Computed values

We ran r²SCAN on YCd₂ (P6/mmm) and found that its mean Bader basin volume (Y) is 18.2 Å³ and its mean Bader basin volume (Cd) is 27.4 Å³.
When RhSi₄As₄ (P1) is calculated with r²SCAN, the mean Bader basin volume (Rh) is 19.6 Å³, the mean Bader basin volume (Si) is 14.0 Å³ and the mean Bader basin volume (As) is 24.3 Å³.
We ran r²SCAN on SrCoGe3 (Cmmm) and found that its mean Bader basin volume (Sr) is 17.7 Å³, its mean Bader basin volume (Co) is 15.1 Å³ and its mean Bader basin volume (Ge) is 22.1 Å³.
We ran r²SCAN+rVV10 on MnTaS₄ (C2/m) and found that its mean Bader basin volume (Mn) is 9.5 Å³, its mean Bader basin volume (Ta) is 11.8 Å³ and its mean Bader basin volume (S) is 24.1 Å³.